{"compound": "Ba2NF", "space_group": "P-3m1, #164", "method": "PET-MAD-S 1.6 (machine-learned potential)", "formation enthalpy [eV/atom]": -2.00}
{"compound": "InAu7O4", "space_group": "C2/m, #12", "method": "SevenNet-l3i5 (machine-learned potential)", "remark": "doubtful: it relaxed to a cell whose proportions differ from the given one's by over 8%", "formation enthalpy [eV/atom]": -0.12}
{"compound": "PdPt3Te4", "space_group": "Cm", "method": "DFT (LDA)", "remark": "doubtful: it includes the strain energy of another functional's geometry", "formation enthalpy [eV/atom]": -0.34}
{"compound": "Al3Nb3C4", "space_group": "P3m1, #156", "method": "MACE-MPA-0 (machine-learned potential)", "formation enthalpy [eV/atom]": 0.05}
{"compound": "Au2In3Sn", "space_group": "R-3m, #166", "system": "R-3m ordered phase, 25% dissimilar pairs", "method": "r²SCAN+SOC", "remark": "doubtful: it includes the strain energy of another functional's geometry", "formation enthalpy [eV/atom]": -0.27}
{"compound": "GeHfO3", "space_group": "Amm2, #38", "method": "MACE-MPA-0 (machine-learned potential)", "formation enthalpy [eV/atom]": -2.56}
{"compound": "MgCdZn2O4", "space_group": "P3m1, #156", "method": "DFT (PBEsol)", "formation enthalpy [eV/atom]": -1.62}
{"compound": "Ir2Pt2GeSi", "space_group": "P3m1, #156", "method": "DFT (PBE)", "formation enthalpy [eV/atom]": -0.31}
{"compound": "NdAu2Ge2", "space_group": "I4/mmm, #139", "method": "DFT (PBEsol)", "formation enthalpy [eV/atom]": -0.59}
{"compound": "SrSn2Si2", "space_group": "P-3m1, #164", "method": "optB86b-vdW", "formation enthalpy [eV/atom]": -0.15}
{"compound": "W3MoO12", "space_group": "P4/mmm", "method": "DFT (PBE)", "formation enthalpy [eV/atom]": -2.08}
{"compound": "SnTeO4", "space_group": "Cmmm", "method": "DFT (PBE)", "remark": "doubtful: it includes the strain energy of another functional's geometry", "formation enthalpy [eV/atom]": -1.18}
{"compound": "Sr2AgAuBi2", "space_group": "P-6m2, #187", "method": "optB88-vdW", "remark": "doubtful: it includes the strain energy of another functional's geometry", "formation enthalpy [eV/atom]": -0.70}
{"compound": "WCrSb2", "space_group": "P-6m2, #187", "method": "rSCAN", "remark": "not the ground state; doubtful: it relaxed to a cell whose proportions differ from the given one's by over 8%", "formation enthalpy [eV/atom]": 0.41}
{"compound": "Li2AgPb", "space_group": "F-43m, #216", "method": "rev-vdW-DF2", "formation enthalpy [eV/atom]": -0.24}
{"compound": "Ni2Pd", "space_group": "P-3m1, #164", "method": "SevenNet-l3i5 (machine-learned potential)", "formation enthalpy [eV/atom]": 0.06}
{"compound": "SiGe5", "space_group": "I-4m2", "method": "DFT (r2SCAN)", "formation enthalpy [eV/atom]": 0.01}
{"compound": "CdB4Si", "space_group": "Pmmm, #47", "method": "DFT (r2SCAN)", "formation enthalpy [eV/atom]": 0.61}
{"compound": "Pb2SSe", "space_group": "Amm2, #38", "method": "DFT (LDA)", "remark": "doubtful: it includes the strain energy of another functional's geometry", "formation enthalpy [eV/atom]": -0.51}
{"compound": "HgCd2ZnO4", "space_group": "P3m1, #156", "method": "MACE-MPA-0 (machine-learned potential)", "formation enthalpy [eV/atom]": -1.00}
{"compound": "Ge5Sn", "space_group": "P2/m, #10", "method": "DFT (PBEsol)", "formation enthalpy [eV/atom]": 0.03}
{"compound": "Cu2PBr", "space_group": "R3m", "method": "DFT (PBE)", "formation enthalpy [eV/atom]": -0.02}
{"compound": "LiYTe2", "space_group": "R-3m", "method": "DFT (LDA)", "formation enthalpy [eV/atom]": -1.37}
{"compound": "YN", "space_group": "P63/mmc", "system": "started as P63/mmc", "method": "DFT (PBE)", "formation enthalpy [eV/atom]": -1.65, "measured": "YN (cubic, Fm-3m): formation enthalpy = -299.2 kJ/mol, or -1.551 eV/atom (298 K)"}